Simulation summary

crystal & symmetry & case & method & theoretical smallest direct gap [eV] \\
\hline
MgZn3SSe3 & Pmm2 & - & HSE06 & 2.805 \\
zinc-blende BeS & F-43m & -0.75% biaxial strain in the (110) plane & WC & 5.510 \\
Sr2ZnO2Br2 & C2/m & on the lattice of Sr2ZnO2I2 & DD-r2SCANH & 6.228 \\
Mg2AgGaSe4 & I-42m & +1.12% shear strain between [100] and [001] & HISS & 2.926 \\